First-principles data

According to RPBE, an ordered alloy with aluminum at a site fraction x = 1/16 on the copper sublattice of Cu (space group Fm-3m) (neutral Cu15Al cell of symmetry Im-3m) has a lattice constant a_avg expressed for the parent unit cell of 3.687 Å.
According to RPBE, an ordered alloy with lithium at a site fraction x = 1/16 on the ruthenium sublattice of Ru (space group P63/mmc) (neutral Ru15Li cell of symmetry P-6m2) has a lattice constant a_avg expressed for the parent unit cell of 2.731 Å and an average lattice constant ⟨c⟩ in terms of the host cell of 4.299 Å.